Formula, Space group, Case, Theory, Remark, Result, observed
SbO2Br, "P4/mmm, no. 123", -, MACE-MPA-0 (machine-learned potential), -, lowest Γ-point phonon frequency excluding acoustic modes (imaginary reported as negative) -123.9 cm-1, -
Ni3RuGeSi3, "Pm, no. 6", -, PET-OMat-S (machine-learned potential), -, lowest Γ-point phonon frequency excluding acoustic modes (imaginary reported as negative) 126.7 cm-1, -
Ta2CSi, R-3m, -, PET-MAD-S 1.6 (machine-learned potential), -, lowest Γ-point phonon frequency excluding acoustic modes (imaginary reported as negative) 125.2 cm-1, -
SrAsFeMnO6, R3, -, PET-OMat-S (machine-learned potential), not the ground state, lowest Γ-point phonon frequency excluding acoustic modes (imaginary reported as negative) 93.18 cm-1, -
SnGeO4, Cmmm, -0.75% uniaxial strain along [010], rigid-ion Morse (force field), -, lowest Γ-point phonon frequency excluding acoustic modes (imaginary reported as negative) 170.6 cm-1, -
C, "Fd-3m, no. 227", -1% (001) biaxial strain, PBE+D3(BJ), -, lowest Γ-point phonon frequency excluding acoustic modes (imaginary reported as negative) 1324 cm-1, -
MoSnS4, "P-6m2, no. 187", -, PBE+D3(BJ), -, lowest Γ-point phonon frequency excluding acoustic modes (imaginary reported as negative) 36.85 cm-1, -
HfRe2, P63/mmc, +1.5% biaxial strain in the (0001) plane, r2SCAN, -, lowest Γ-point phonon frequency excluding acoustic modes (imaginary reported as negative) 68.90 cm-1, -
In3Ni, "Immm, no. 71", -, MACE-MPA-0 (machine-learned potential), -, lowest Γ-point phonon frequency excluding acoustic modes (imaginary reported as negative) 42.28 cm-1, -
Sc4RuZnGa2, R-3m, -, PET-OMAD-S (machine-learned potential), -, lowest Γ-point phonon frequency excluding acoustic modes (imaginary reported as negative) 93.69 cm-1, -
Pd3Pt5, I4/mmm, -, PET-OMat-S (machine-learned potential), -, lowest Γ-point phonon frequency excluding acoustic modes (imaginary reported as negative) 85.66 cm-1, -
Bi2Ca4PN, "Amm2, no. 38", -, PET-MAD-S 1.6 (machine-learned potential), -, lowest Γ-point phonon frequency excluding acoustic modes (imaginary reported as negative) -98.63 cm-1, -
spinel Si3N4, -, at a pressure of 1.5 GPa, PBEsol, -, lowest Γ-point phonon frequency excluding acoustic modes (imaginary reported as negative) 310.6 cm-1; average electronic part of the relative permittivity 5.287, Si3N4 (phase not stated) at ambient pressure: electronic permittivity = 4
Sn2GeSi, Pm, -, SevenNet-0 (machine-learned potential), -, lowest Γ-point phonon frequency excluding acoustic modes (imaginary reported as negative) 38.54 cm-1, -
GaInP2, "P3m1, no. 156", -, PBE, -, lowest Γ-point phonon frequency excluding acoustic modes (imaginary reported as negative) 61.04 cm-1, -
In2PAs, "P-4m2, no. 115", at a pressure of 2 GPa, PET-OMAD-S (machine-learned potential), -, lowest Γ-point phonon frequency excluding acoustic modes (imaginary reported as negative) 53.41 cm-1, -
Ta2Si, "I4/mcm, no. 140", -, MACE-MPA-0 (machine-learned potential), -, lowest Γ-point phonon frequency excluding acoustic modes (imaginary reported as negative) 89.27 cm-1, -
BaTaAsO2, P4/mmm, -, SevenNet-l3i5 (machine-learned potential), -, lowest Γ-point phonon frequency excluding acoustic modes (imaginary reported as negative) -252.8 cm-1, -
NbNaS2, "P6_3/mmc, no. 194", -, r2SCAN, -, lowest Γ-point phonon frequency excluding acoustic modes (imaginary reported as negative) 55.58 cm-1, -
SnBiPd2, "P-6m2, no. 187", -, PET-OMAD-S (machine-learned potential), -, lowest Γ-point phonon frequency excluding acoustic modes (imaginary reported as negative) 97.63 cm-1, -
MoWSe4, "P-6m2, no. 187", "-2.25% strain along the [0001] axis, no transverse cell relaxation", PBE+D3(BJ), -, lowest Γ-point phonon frequency excluding acoustic modes (imaginary reported as negative) 33.39 cm-1; average electronic part of the relative permittivity 14.34; zero-frequency electronic refractive index (directional average) 3.787, -
CuPt-type AlInP2, -, -, GFN1-xTB (tight binding), -, lowest Γ-point phonon frequency excluding acoustic modes (imaginary reported as negative) 52.21 cm-1, -
Ni2RuSi6, "P-3m1, no. 164", -, PET-OMat-S (machine-learned potential), -, lowest Γ-point phonon frequency excluding acoustic modes (imaginary reported as negative) 65.52 cm-1, -
PbZnSeTe, R3m, -, PBE, -, lowest Γ-point phonon frequency excluding acoustic modes (imaginary reported as negative) -31.13 cm-1, -